Simulation summary

Crystal & Symmetry & Case & Theory & Remark & Result \\
\hline
ScFe4P2 & P42/mnm & (001) surface, 7.0 Å film & HSE06 & doubtful: it includes the strain energy of another functional's geometry & E$_{surf}$ 1.43 J m-2 \\
Mn$_{8}$CrVTi$_{6}$ & #139 & - & HSE06 & - & theoretical VBM–CBM gap 0.00 eV \\
ZnPb$_{3}$STe$_{2}$Se & #6 & - & PBEsol & - & formation energy per atom -0.38 eV atom⁻¹ \\
GaV$_{5}$Ge$_{2}$ & #140 & (101) slab, film 10.6 angstroms in thickness & r²SCAN & - & average nearest-neighbor distance 2.479 angstrom; slab thickness between the outermost nuclei 9.196 angstrom; minimum nearest-neighbour distance 2.367 angstrom \\
Cu$_{2}$Ca$_{2}$Sr & #127 & Y substitutional on Sr, 1 out of 6 & PBEsol & - & density of states within about 0.4 eV of the Fermi energy 0.708 states/eV per atom \\
SnTe2 & P-3m1 & (0001) surface, 11.4 Å film & PBEsol & - & density of states within about 0.2 eV of the Fermi energy 0.398 states/eV per atom \\
AlB$_{4}$P$_{3}$As$_{2}$ & #160 & Ge substitutional on P (site 1 of 3), 1 out of 12 & r²SCAN & - & a-axis lattice constant 3.392 angstrom; lattice parameter c 42.65 angstrom; average nearest-neighbor distance at the 4-coordinate dopant site 2.098 angstrom; volume change per atom 0.344 % \\
ordered Cd$_{0.4}$Zn$_{0.6}$S$_{0.6}$Se$_{0.4}$ & #160 & Al substitutional on Cd (next to 4 S), 12.5% Al doping & r²SCAN & - & a-axis lattice constant 4.006 angstrom; lattice parameter c 49.67 angstrom; average nearest-neighbor distance at the 4-coordinate dopant site 2.291 angstrom; volume change per atom -0.253 % \\
Cu$_{3}$Ag$_{2}$Pd$_{4}$ & #12 & neutral Ag monovacancy, 36-atom cell, μ$_{i}$ = μ$_{i}$(pure element) & r²SCAN+SOC & doubtful: it includes the strain energy of another functional's geometry & defect formation energy 1.40 eV \\
RhIrLa$_{2}$Mg$_{4}$ & #38 & (010) slab, film 6.2 angstroms in thickness & HSE12s & - & work function φ 3.26 eV \\
ordered Mg$_{0.125}$Zn$_{0.875}$O & #5 & neutral Zn monovacancy (site 4 of 4), supercell of 32 atoms & r²SCAN & - & theoretical largest energy gap near the Fermi level 1.603 eV; theoretical E$_{gap}$ (HOMO-LUMO) 0.000 eV \\
YBiO4 & P2/c & (001) surface, 5.4 Å film & HSE06 & - & electron affinity χ 5.11 eV \\
AlSeAt & #12 & neutral native At interstitial, supercell of 36 atoms & HSE06+D3(BJ) & - & M$_{tot}$ per cell 1 μ_B; maximum local spin moment 0.381 μ_B \\
FeN4 & P-1 & (110) surface, 7.1 Å film & LDA & - & magnetic moment per atom 0.24 Bohr magnetons per atom \\
ScTiIr & P31m & neutral Ir vacancy (9-fold site), 27-atom cell, from the pure elements & HSE06 & doubtful: it includes the strain energy of another functional's geometry & defect formation energy 4.62 eV \\
HfBaAsPO$_{8}$ & #8 & - & HSE06 & doubtful & hole effective mass (harmonic mean over directions) 3.869 m_e \\
AlNb$_{2}$Sc & #123 & Zr substitutional on Sc, 1 out of 8 & r²SCAN+D3(BJ) & - & energy of substitution -0.08 eV \\
c-Si & - & (311) slab, H-terminated 16.4 Å slab & HISS & - & electron affinity χ 3.58 eV \\
Bi$_{2}$Cu$_{2}$LaS$_{2}$O$_{4}$ & #12 & B substitutional on S, 1 out of 8 & SG4 & - & density of states within about 0.4 eV of the Fermi energy 0.223 states/eV per atom \\
InRh$_{2}$Ba & #194 & - & PBEsol & - & bulk modulus B$_{0}$ 68 GPa \\
HfS$_{2}$Br$_{2}$ & #12 & - & PET-OMat-S+D3(BJ) (machine-learned potential) & without LO-TO splitting & ω$_{max}$(Γ) 531 cm^-1 \\
Ca5AuZn4 & P4/mmm & - & HSE06 & - & density of states within about 0.4 eV of the Fermi energy 0.575 states/eV per atom \\
InZnCu$_{14}$ & #123 & neutral Cu monovacancy (site 4 of 5), supercell of 32 atoms & PBEsol & - & density of states within about 0.4 eV of the Fermi energy 0.306 states/eV per atom \\
Sc$_{2}$SiO$_{5}$ & #141 & - & rigid-ion Morse (force field) & - & bulk modulus B$_{0}$ 188 GPa \\
Al$_{7}$Au$_{2}$Sr$_{3}$ & #12 & Sn substitutional on Al (7-fold site), 1 out of 21 & MACE-MPA-0 (machine-learned potential) & - & energy of substitution -0.08 eV \\
BiNiLa & #216 & - & PET-OMat-S (machine-learned potential) & - & volume per atom 25.5 Å3/atom \\
NbCrS5 & P21/m & sheet, 1 layer & r²SCAN+rVV10 & - & magnetic moment per atom 0.36 Bohr magnetons per atom \\
YAu4Ag2 & I4/mmm & - & PBEsol & - & volume per atom 18.7 Å3/atom \\
AmOCl & #129 & (101) slab, film 13.6 angstroms in thickness & PBEsol+U & doubtful: it includes the strain energy of another functional's geometry & E$_{surf}$ 0.91 J m-2 \\
Sn$_{4}$Co & #68 & - & PBEsol & doubtful & density of states within about 0.4 eV of the Fermi energy 0.449 states/eV per atom \\
SrSiO$_{3}$ & #221 & Mo substitutional on Sr, 1 out of 7 & HSE06 & - & theoretical E$_{gap}$ (HOMO-LUMO) 2.022 eV; M$_{tot}$ per cell 4 μ_B; maximum local spin moment 3.396 μ_B \\
FeRbSe$_{2}$ & #15 & neutral Se monovacancy, supercell of 32 atoms & r²SCAN+rVV10 & - & M$_{tot}$ per cell 0.000 μ_B; maximum local spin moment 3.449 μ_B \\